According to rVV10, CuMoO4 (C2/c) has an average DOS within approximately ±0.4 eV of the Fermi level of 0.379 states/eV per atom, a near-EF spin polarization of -32.88 % and a highest spin magnetic moment among all atomic sites of 0.556 Bohr magnetons. At the r2SCAN+D3(BJ) level, monoclinic ReSe₄V (Cm) (at 6 GPa) shows a volume per atom of 18 Å3/atom. According to r2SCAN+rVV10, monoclinic C₄H₈N₂S₂ (C2/c) has a bulk modulus B0 of 15 GPa. According to MACE-MPA-0 (machine-learned potential), rhombohedral KS₂Sm (R-3m) has a GH of 24.46 GPa, a Young's modulus (Voigt–Reuss–Hill average) of 60.26 GPa, an elastic constant C11 of 83.32 GPa, an elastic constant C12 of 22.33 GPa, an elastic constant C13 of 19.55 GPa and an elastic constant C33 of 54.51 GPa. According to vdW-DF-C09, orthorhombic Ag₃Sn has an average DOS within approximately ±0.2 eV of the Fermi level of 0.283 states/eV per atom. At the MACE-MPA-0 (machine-learned potential) level, tetragonal SSbU (I4/mmm) shows a GH of 46.01 GPa, a Young's modulus (Voigt–Reuss–Hill average) of 112.5 GPa, an elastic constant C11 of 131.4 GPa, an elastic constant C12 of 75.20 GPa, an elastic constant C13 of 21.67 GPa and an elastic constant C33 of 119.0 GPa. According to DFT (LDA), tetragonal Al₃Co₂Cu (P4/mmm) has an average DOS within approximately ±0.2 eV of the Fermi level of 0.412 states/eV per atom. According to MACE-MPA-0 (machine-learned potential), Mo4Fe (I4/m) has a GH of 87.17 GPa, a Young's modulus (Voigt–Reuss–Hill average) of 232.9 GPa, an elastic constant C11 of 356.8 GPa, an elastic constant C12 of 183.3 GPa, an elastic constant C13 of 171.1 GPa and an elastic constant C33 of 362.8 GPa. According to DFT (r2SCAN), monoclinic Al₃CoCu₂LiScTa (Pm) (+1.6% biaxial strain in (001), no Poisson relaxation) has an average DOS within approximately ±0.2 eV of the Fermi level of 0.660 states/eV per atom, an E_strain of 5.356 meV/atom and a ⟨σ∥⟩ (tension positive) of 3.379 GPa. According to DFT (r2SCAN), rhombohedral Hg₂MgTe₅Zn₂ (R3m) (R3m ordering, 36% unlike pairs) has a directionally averaged hole effective mass (harmonic mean) of 0.184 m_e and an E_rel (reference: R3m ordering, 43% unlike pairs) of 0.229 meV/atom. According to hybrid DFT (HSE06), Pb4MnSe4Te (I-4) has a magnetic moment of 0.5 μB per atom. At the WC level, Ti3Sn (Pm-3m) (+0.8% biaxial strain in the (001) plane) shows an average band velocity magnitude at EF of 1.815 10⁵ m/s. At the PET-OMat-S (machine-learned potential) level, trigonal Cr₂FeO₈Sr (P-3m1) shows a bulk modulus B0 of 59 GPa. At the DFT-PBEsol level, tetragonal PdSn₂Y (P4/nmm) shows a crystal density of 8.068 g/cm^3, a mean nearest-neighbor separation of 2.911 angstrom, a lattice parameter a of 4.392 angstrom, a unit-cell parameter c of 9.233 angstrom and an average Y-site bond length (12 nearest neighbors) of 3.175 angstrom. According to BEEF-vdW, La4CoRh5Sn4 (Pm) has a calculated band gap of 0.0 eV. At the sX-LDA level, orthorhombic F₁₄In₂SbSc₃ (Imm2) (at 15 GPa) shows a calculated band gap of 3.9 eV. At the r2SCAN+D3(BJ) level, trigonal S₃SeSn₂ (P3m1) ((0001) biaxial strain, ε = +3%) shows a lattice parameter a of 3.811 angstrom, a unit-cell parameter c of 23.50 angstrom, a crystal density of 4.636 g/cm^3, a mean nearest-neighbor separation of 2.629 angstrom, a shortest S–neighbor distance in the first coordination shell of 2.611 angstrom and a maximum distance from S to its first-shell neighbors of 2.618 angstrom. At the HISS+SOC level, cubic HfPo (Fm-3m) shows a calculated band gap of 0.0 eV. According to PET-OMat-S (machine-learned potential), cubic Co₄Ge₃Nb₄Si (P-43m) has a polycrystalline longitudinal elastic wave velocity vl of 6.301 km s⁻¹, an isotropic aggregate VS of 3.470 km s⁻¹ and an elastic-constant Debye temperature TD of 462.4 K. According to DFT-PBEsol, Mg4STe3 (R3m) has a minimum optical phonon frequency ω_min at the Γ point (imaginary modes negative) of 28.10 cm-1. At the MGGAC level, tetragonal Br₅ClGeRb₂ (I4mm) shows an electron band mass of 0.52 m_e. According to DFT-PBEsol, orthorhombic HgPt₄Zn₃Zr₈ (Immm) ((001) biaxial strain, ε = +3%) has an average DOS within approximately ±0.4 eV of the Fermi level of 0.882 states/eV per atom, an E_strain of 10.42 meV/atom and a ⟨σ∥⟩ (tension positive) of 3.675 GPa. At the DFT (r2SCAN) level, trigonal Cl₆CsFeMn (P-31m) (remark: doubtful: the run may have ended in a false, metastable or unconverged electronic or spin state) shows a magnetic moment of 1.0 μB per atom. At the r2SCAN+rVV10 level, Sn2GeZnO4 (Pm) shows a directionally averaged hole effective mass (harmonic mean) of 0.519 m_e.